HSE06 gives a gold dopant on a boron site in Al7BN8 (Cm) (an ordered alloy) a lowest stable charge state q of -2 e.

r²SCAN with HSE06 band edges predicts that a ruthenium dopant on a silicon site in Si2CN4 (Aea2) (remark: the carriers may be the host's own; a charge may not be stable; a further charge may be stable) has a lowest stable charge state q of -3 e.